Calculated properties

RPBE on r²SCAN geometries run on orthorhombic Ni2Si (space group Pnma), Zr impurity, chemical potentials bounded by the elemental phases or spontaneous vacancy formation, competing compounds not considered (remark: the same calculation in r2SCAN missed its lab check; this route is in doubt) finished: equilibrium activation energy of diffusion by Ni vacancies, from its most stable site (Ni-rich) = 3.55 eV, equilibrium activation energy of diffusion by Ni vacancies, from its most stable site (Si-rich) = 1.62 eV
DFT-r2SCAN run on monoclinic HfO2 (space group P21/c), Ba on Hf's site next to interstitial F, charge -1, on the O site with 3 Hf at 2.04 to 2.14 Å finished: Bader charge of O (one atom 3.1 Å from the defect's centre) = -1.27 e, Bader charge of O (one atom 3.2 Å from the defect's centre) = -1.35 e, Bader charge of O (one atom 3.5 Å from the defect's centre) = -1.34 e, Bader charge of O (one atom 3.6 Å from the defect's centre) = -1.35 e, Bader charge of O (mean over 2 atoms 3.9 Å from the defect's centre) = -1.35 e, Bader charge of O (one atom 4.0 Å from the defect's centre) = -1.29 e
RPBE//rev-vdW-DF2 run on reaction Ru(dmpd)2* → Ru(CH3C(CH2)CHC(CH2)CH2)(dmpd)* + H* on Ru(10-15) precovered with 11.8 H per nm², 1.69 nm² cell, dmpd: 2,4-dimethylpentadienyl (remark: an adsorbed state may be short-lived; the reactant is unbound in this method, so this means little) finished: activation barrier from the adsorbed reactant = 0.89 eV
r²SCAN-D4//ωB97X-D3(BJ) run on gas-phase reaction WO(OH)3Cl + H2O → WO(OH)4 + HCl (remark: the same calculation in ωB97M-V missed its lab check on transition metals' reaction enthalpies) finished: reaction enthalpy at 298 K = 22.9 kJ/mol
r²SCAN+rVV10 run on W(110) with 0.5 ML O in threefold hollows, (2×1), band of the rock of CH3 bonded to Si (mixed with the antisymmetric Si-C stretch of CH3 bonded to Si; the 2nd highest in wavenumber of 3 such; 2 modes per cell) at the reacting site after the step SiMe3(NMe2) → SiMe3* + NMe2*, cell area 1.1 nm² (remark: such values missed their lab check in r2SCAN+rVV10; the product may have lower forms) finished: harmonic wavenumber (intensity-weighted mean) = 758 cm-1, harmonic wavenumber with D in place of H = 621 cm-1
DFT-r2SCAN run on anatase TiO2 (space group I41/amd), S on O's site next to a vacancy of O, in the lowest form on its migration path (remark: a rival form or path lies close; not checked against measurements) finished: relaxation volume (charge +2, Fermi level at the valence band top) = 12.6 Å³, relaxation volume (charge +2, Fermi level at the conduction band bottom) = 11.5 Å³
DFT-r2SCAN run on antipolar orthorhombic (Pbca) HfO2 with Al on 6.25% of the cation sites, Gd on 6.25% of the cation sites and compensating vacancies on 3.12% of the O sites, stress-free, one quasi-random Hf28Al2Gd2O62 cell (remark: not checked against measurements; the polar phase is strongly distorted) finished: energy relative to the polar Pca21 phase = -8.9 meV per formula unit
PBE0-D3(BJ)//ωB97X-D3(BJ) run on the gas-phase protolysis SiH2Cl2 + CH3CH2OH → SiH2ClOCH2CH3 + HCl (remark: the same calculation in ωB97M-V missed its lab check on activation energies; part of the path wasn't followed, so the barrier may be higher) finished: activation enthalpy at 298 K (from separated reactants, singlet path) = 24.7 kJ/mol
transition-state theory on PBEsol with r²SCAN+rVV10's prefactor run on C_1 on Nb(100) (remark: the same calculation in r2SCAN+rVV10 missed its lab check on barriers) finished: rate per path of hopping in the easiest direction (25 °C) = 2.7e-20 s⁻¹, rate per path of hopping in the easiest direction (100 °C) = 9.9e-14 s⁻¹, rate per path of hopping in the easiest direction (250 °C) = 3.1e-06 s⁻¹, rate per path of hopping in the easiest direction (400 °C) = 0.044 s⁻¹
HSE06 + transition-state theory with a kT/h prefactor run on single nitrogen vacancy near the interface of fully strained Al0.25Ga0.75N on (0001)-oriented GaN, 3.5 Å into the Al0.25Ga0.75N from interface 1, the Ga face, (0001), of GaN against Al0.25Ga0.75N, total charge +2, reaction: H in the N vacancy → the vacancy + H on a nearby anion (remark: one path at one site in one model; not checked against measurements) finished: log10 of the zero-point-corrected forward rate per second (at 125 °C) = -15.6, log10 of the zero-point-corrected forward rate per second (at 400 °C) = -3.7, log10 of the zero-point-corrected reverse rate per second (at 125 °C) = 4.0, log10 of the zero-point-corrected reverse rate per second (at 400 °C) = 7.9
r²SCAN+rVV10//rev-vdW-DF2 run on reaction TiCpCl3* → TiCpCl2* + Cl* on Si-terminated C54-TiSi2(111) precovered with 8.8 Si per nm², surface cell area 1.36 nm² (remark: the same calculation in rev-vdW-DF2 missed its lab check on clean surfaces' barriers) finished: activation barrier from the adsorbed reactant = 0.34 eV, energy of the transition state relative to the gas-phase reactant = -0.25 eV, energy of the transition state less that on the clean surface, both relative to the gas = -0.08 eV
DFT-r2SCAN run on monoclinic CoGe (space group C2/m) (remark: not checked against measurements) finished: product ρλ of resistivity and mean free path (constant mean free path, xx, along a) = 32.9 ×10⁻¹⁶ Ω m², product ρλ of resistivity and mean free path (constant mean free path, yy, along b) = 6.05 ×10⁻¹⁶ Ω m², product ρλ of resistivity and mean free path (constant mean free path, zz) = 18.5 ×10⁻¹⁶ Ω m², product ρλ of resistivity and mean free path (constant mean free path, xz) = 0.560 ×10⁻¹⁶ Ω m², product ρλ of resistivity and mean free path (constant mean free path, averaged over directions) = 12.0 ×10⁻¹⁶ Ω m²